Simulation summary

| Crystal | System | Theory | Workfunction [eV] |
|---|---|---|---|
| antimony | slab cut parallel to the (0001) plane, slab thickness of about 7 Å | GGA-PBEsol | 4.46 |